Calculated properties

Crystal, System, Method, Remark, "Free surface segregation energy, bulk NiSi2 interstitial site → NiSi2 fracture surface (negative when surface-bound) [eV]"
interstitial N at the coincidence interface of Si-terminated NiSi2(111) with O-terminated α-quartz SiO2(0001), "interfacial solute density of one atom per 0.88 nm², 7:4 surface cells in coincidence at 19.1°, SiO2 side strained by 2.4% and 2.4%", r2SCAN, "not checked against measurements; an idealized interface, with no sites tried inside the SiO2; the partner has distorted; may depend strongly on the coverage; the conductor would break within itself first; the bare oxygen-rich face may have a lower form", -2.43